Calculated properties

1. Ge(100)-2×1 covered by OH and H (one each per dimer), same-side OH arrangement along the dimer row, reaction O-H* + SiH(NMe2)3 → O-SiH(NMe2)2* + HNMe2 (first ligand exchange), 1.28 nm² supercell: transition-state theory on ωB97M-V//r2SCAN+rVV10 (remark: r2SCAN+rVV10 missed its lab check on barriers) log10 of the rate constant of crossing the barrier in s⁻¹ (from the adsorbed state, 100 °C) 2.8, log10 of the rate constant of crossing the barrier in s⁻¹ (from the adsorbed state, 200 °C) 4.9, log10 of the rate constant of crossing the barrier in s⁻¹ (from the adsorbed state, 300 °C) 6.2, log10 of the rate constant of crossing the barrier in s⁻¹ (from the adsorbed state, 400 °C) 7.1
2. first transition state in the aqueous cleavage of the Si-O bond of Si(OSiH3)2(O⁻)-OSiH3 (a cluster model of SiO2 in an alkali) by H3PO4, 3 further explicit waters, etchant at 1 mol/L, associative path; at this point: Si-O forms: ωB97M-V/SMD//B3LYP-D4 Si-O Wiberg bond order (bond to the leaving group) 0.70, intrinsic atomic orbital charge on the central Si 1.88 e, intrinsic atomic orbital charge on the leaving O -1.01 e, Si-O Wiberg bond order (forming bond) 0.22
3. gaseous WI6, name: tungsten hexaiodide: binary-encounter-Bethe (BEB) theory on G0W0 levels//ωB97X-D3(BJ) (remark: not checked against measurements) electron-impact ionization rate coefficient (Maxwellian electrons, kT = 2 eV) 3.3e-15 m³/s, electron-impact ionization rate coefficient (Maxwellian electrons, kT = 3 eV) 2e-14 m³/s, electron-impact ionization rate coefficient (Maxwellian electrons, kT = 5 eV) 1e-13 m³/s, electron-impact ionization rate coefficient (Maxwellian electrons, kT = 10 eV) 4e-13 m³/s
4. gas-phase dissociative electron attachment e⁻ + ScCl3(PMe3) → ScCl2(PMe3)⁻ + Cl: B2GP-PLYP-D3(BJ)//ωB97X-D3(BJ) (remark: not checked against measurements) thermochemical threshold energy at 0 K 5.13 eV
5. o-Hf₀.₅Zr₀.₅O₂(100) on a-SiO₂, O atom (bonded to 2 Si at 1.69 to 1.70 Å, 1 Hf at 2.52 Å and 1 Zr at 2.79 Å; 2.8 Å from the defect's centre; 0.4 Å into the amorphous SiO2 from the interface) at an O vacancy with added Cl (charge +1; 0.1 Å into the amorphous SiO2 from the interface) in a stack: HSE06 ΔSCF (remark: atoms' shifts narrowly missed their lab check; one small model of the interface; the alloy is an ordered stand-in; includes this model's interface dipole) core-level O 1s binding-energy shift (relative to the mean line inside the orthorhombic Hf0.5Zr0.5O2 without the defect) 2.41 eV
6. amorphous InGaZnO₄, In atom (bonded to 6 O; 3.96 Å from the defect) at an O vacancy with one H 4.0 Å away (charge -1; as H on metal; the missing O was bonded to 1 In, 1 Ga and 1 Zn; the metals nearest to the vacant site are Ga at 1.4 Å, In at 1.7 Å, Zn at 2.2 Å, Zn at 3.3 Å and In at 3.5 Å): HSE06 on r2SCAN geometries (remark: such values missed their lab check, which had only other elements; a learned potential made the glass; metals trap two of the electrons, and in HSE06 such forms are almost never as stable as charge +1) quadrupole coupling C_Q of ¹¹⁵In -155 MHz
7. α-cristobalite SiO₂(101) surface with 4.9 single silanol groups per nm², C atom (in C4H11HfO2; bonded to 2 H, O and C; one of 2 alike) of the adsorbed product of the step O-Hf(OEt)3* → O-HfH(OEt)2* + MeCH=O (earlier: Hf(OEt)4 monomer binds at O-H and loses OEt as EtOH), surface coverage 0.61 nm⁻²: r2SCAN on r2SCAN+rVV10 geometries (remark: the product may have lower forms) Bader charge of C (ground state) 0.56 e, Bader charge of C (with the core hole, counting its charge) -0.52 e, adsorbate's gain of Bader electrons with the core hole (which overstates the charge transfer) 0.09, range of the initial-state C 1s shifts over the like atoms (highest less lowest) 0.06 eV
8. magnesium monoxide, Ti–H defect pair (Ti_Mg–Hᵢ), charge -1, spin 1, about C3v symmetry, nucleus: O with 6 Mg at 2.07 to 2.13 Å, 4.72 Å from the atom with the most spin, mean of 6 alike: r2SCAN on HSE06 geometries (remark: in a test radical the isotropic part was over 25% off the all-electron value) isotropic ¹⁷O hyperfine coupling a -0.39 MHz, axial ¹⁷O hyperfine coupling b (A∥ = a + 2b) -0.12 MHz
9. β-ZrF₄(1̄11) slab, reaction Zr* + 4 F* + 3 H(Me2amd)(g) → Zr vacancy + ZrF(Me2amd)3(g) + 3 HF(g) (Me2amd = N,N'-dimethylacetamidinate) at a top Zr atom (originally bonded to 6 F), 1.80 nm² supercell: ωB97M-V//r2SCAN+rVV10 (remark: r2SCAN+rVV10 missed its lab check on which materials etch) overall reaction energy per atom removed 4.04 eV
10. hydroxylated wurtzite ZnO(0001) (5.6 bridging OH/nm²), surface Zn atom (bonded to 3 O, and to N of the adsorbate; 1.1 Å below the adsorbate-free surface's top heavy atom) beside the adsorbed product of the step O-Sn(iPr)(NMe2)2* + H2O → O-Sn(iPr)(NMe2)(OH)* + HNMe2 (earlier: Sn(iPr)(NMe2)3 binds at O-H and loses NMe2 as HNMe2), surface coverage 0.92 nm⁻²: HSE06 ΔSCF on r2SCAN+rVV10 geometries (remark: its lab check passed, but had no case like this; the slab has an unscreened polarization field; the slab's own field lowers the top's lines by roughly 0.2 eV against the substrate's; the product may have lower forms) core-level Zn 2p3/2 binding-energy shift (relative to the substrate's own line) 0.31 eV
11. the reaction Al(CH3)3* → Al(CH3)2* + CH3* on Al/Sc-terminated Al3Sc(111) precovered with 2.5 (MeCp) per nm², 2.03 nm² cell: RPBE//rev-vdW-DF2 (remark: the surface itself rearranges; the layer rearranges into a higher form than its reference, and a lower one may exist; may include a further rebuilding of the surface; any barrier to entering the layer is left out) energy of the transition state relative to the gas-phase reactant 1.53 eV
12. gaseous HfH3, name: hafnium trihydride: B2GP-PLYP-D3(BJ)//ωB97X-D3(BJ) (remark: this method's mean absolute error is over its lab check's limit; a ground state's spin is unsure) adiabatic electron affinity 0.49 eV
13. zinc-blende InP in F-43m, Cr on In's site, net spin 2 μB at charge +1 and 3 μB at charge 0: DD-r2SCAN (remark: may be a broken-symmetry spin state) mass-weighted displacement ΔQ between the charge states (+1/0) 2.38 amu^½ Å, largest displacement of an atom between the charge states (+1/0) 0.15 Å
14. neutral In–N bond hydrolysis in InF₂(H₂O)–NHIn(OH)₂(H₂O) (InN cluster model) in water, hydrolysis pathway, in pure water, 3 extra water molecules treated explicitly: ωB97M-V/SMD//B3LYP-D4 (remark: this method missed its lab check; the change with temperature is unreliable; the metal has fewer neighbors than in many solids, so may react far more easily than its film; the metal may hold too few waters; ωB97M-V's barriers on metals are below measured ones; forms with a further bridge, which can be much lower, were left out) Gibbs energy barrier at 80 °C (largest rise from the reactants or any minimum reached first) 69.7 kJ/mol, log10 of the Eyring rate per bond in s⁻¹ (80 °C, in pure water) 2.6, Gibbs energy barrier at 160 °C (largest rise from the reactants or any minimum reached first) 71.3 kJ/mol, log10 of the Eyring rate per bond in s⁻¹ (160 °C, in pure water) 4.4
15. the gas-phase silylation WBr5 + SiHCl3 → W(SiCl3)Br4 + HBr: PBE0-D3(BJ)//ωB97X-D3(BJ) (remark: not checked against measurements; strong spin-orbit coupling is left out) activation enthalpy at 298 K (from separated reactants, doublet path) 102.3 kJ/mol
16. amorphous HfOF₂, reaction Hf* + F* + SiH4(g) → HfH* + SiH3F(g) at a top Hf atom (originally bonded to 6 F), 1.39 nm² supercell: ωB97M-V//r2SCAN+rVV10 (remark: not checked against measurements; one site of one small amorphous model) reaction energy of the ligand's uptake 1.06 eV
17. thermal ALD of ZrSi₂ on Si-terminated ZrSi₂(021) (axes c < a < b) from Zr(N(CH₃)₂)4, then SiH₃N(CH₃)₂, doses: 10 Pa for 2 s then 100 Pa for 10 s, with 5 s purges: a mean-field microkinetic model on optB88-vdW//rev-vdW-DF2 (worse than guessing on published processes) (remark: this model missed its lab check; growth from the precursor alone may be false; the model has no sink for the precursor's carbon, so any that stays limits growth; self-limited growth, with solid C favoured) net Si growth per cycle (200 °C) 0.98 atoms/nm², net Zr growth per cycle (200 °C) 0.51 atoms/nm²
18. molybdenum monocarbide in P6̄m2, brittle cleavage parallel to the (0001) crystallographic plane, WC structure type, stepped cleavage, lateral supercell 5.82 by 5.82 Å with 60° between its edges: PBEsol on rescaled r2SCAN geometries (remark: not checked against measurements) relaxed work of separation (both faces together, for the lowest structure found in r2SCAN) 7.18 J/m²
19. O vacancy near the interface of amorphous Al₂O₃ on one-layer MoS₂, at a depth of 2.8 Å in amorphous Al₂O₃ from interface 2, 3-fold coordinated by Al: HISS (remark: one site in one model; shallow levels aren't counted; a nearby site is lower; a lower state of another sort isn't counted; a lower structure may be missing) stable charge across the gap of monolayer MoS2 2 e
20. amorphous ternary oxide containing gallium and zinc in a mole ratio of 5 to 1, O atom (bonded to 2 Ga and 1 Zn at 1.89 to 1.94 Å), melt-quench model no. 6, without defects: LAK on r2SCAN geometries (remark: such values missed their lab check; a learned potential made the glass) quadrupole coupling C_Q of ¹⁷O 4.59 MHz
21. rutile TiO2 in P42/mnm, Os on Ti's site, net spin 3 μB at charge +1 and 2 μB at charge 0: DD-r2SCAN (remark: depends on the cell's size) mass-weighted displacement ΔQ between the charge states (+1/0) 2.02 amu^½ Å, largest displacement of an atom between the charge states (+1/0) 0.12 Å
22. Si₂N₂O/Si(001), Si atom (bonded to 3 N at 1.67 to 1.74 Å and 1 O at 1.87 Å; 1.9 Å from the defect's centre; 2.1 Å into the amorphous Si2N2O from the interface) at an N vacancy (charge +1; 2.7 Å into the amorphous Si2N2O from the interface) in a stack: PBEsol ΔSCF on HSE06 geometries (remark: atoms' shifts narrowly missed their lab check; one small model of the interface; atoms move off their sites; the frozen core made Si's shifts 12% too large in test molecules; includes this model's interface dipole) core-level Si 2p binding-energy shift (relative to the mean line inside the Si without the defect) 3.40 eV, initial-state part of the Si 2p shift (relative to the mean line inside the Si without the defect) 2.26 eV, final-state (screening) part of the Si 2p shift (relative to the mean line inside the Si without the defect) 1.14 eV
23. β-Si₃N₄(0001) surface terminated with 6.0 F and 6.0 NH per nm², ligand transfer F* + SiHCl(CH3)2 → Cl* + SiHF(CH3)2, which hands Cl to a top Si atom (originally bonded to 3 N and 1 F), 1.50 nm² supercell: ωB97M-V//r2SCAN+rVV10 (remark: r2SCAN+rVV10 missed its lab check on barriers) activation barrier (from the adsorbed state) 2.25 eV, transition-state energy (relative to the separated reactants) 1.68 eV, reverse barrier (from the adsorbed products) 1.96 eV, overall barrier (largest rise from any state to a later one, desorption included) 2.25 eV
24. fluorinated (1̄11) facet of m-HfO₂ carrying 18.3 F per square nanometre, reaction Hf(NMe2)2* + F* + HNMe2(g) → Hf(NMe2)3* + HF(g) at a top Hf atom (originally bonded to 6 F; already out on the surface, 6.3 Å from its lattice site), surface: rebuilt, cell area: 1.31 nm²: r2SCAN+rVV10 (remark: not checked against measurements; includes a rearrangement of the surface; the last uptake includes an O atom's return to its site; the surface has many rebuilt forms, and lower ones may exist; the surface is metastable, as it has a lower form) reaction energy of the ligand's uptake 1.46 eV